phonons alone in PBEsol, with the spins held in order, at 300 K predicts that CoPt4 in I4/mmm has a phonon-limited mean free path of electrons at 300 K of 8.1 nm and a phonon-limited resistivity at 300 K of 11.72 μΩ cm.